Compound, Case, Theory, Remark, Smallest-magnitude principal value of the ¹⁰¹Ru hyperfine tensor [MHz], A(¹⁰¹Ru) principal component of intermediate magnitude [MHz], Principal ¹⁰¹Ru hyperfine coupling constant (largest in magnitude) [MHz], Core-polarization contribution to the ¹⁰¹Ru Fermi-contact hyperfine term [MHz]
m-zirconium oxide, "point defect Ru_Zr, charge 0, spin 1, about C1 symmetry, nucleus: Ru with 6 O at 1.89 to 2.17 Å, part of the defect and with the most spin", hybrid DFT (HSE06), "transition-metal guests' couplings missed their lab check; the orbital term is left out, and may be large", 34.1, 90.1, 98.9, 21.9
sapphire (aluminium oxide), "point defect Ru_i, charge +1, spin 1/2, about Ci symmetry, nucleus: Ru with 6 O at 2.08 to 2.23 Å and 2 Al at 2.23 to 2.24 Å, part of the defect and with the most spin", hybrid DFT (HSE06), "transition-metal guests' couplings missed their lab check; the orbital term is left out, and may be large", -25.5, 71.3, 81.6, 20.9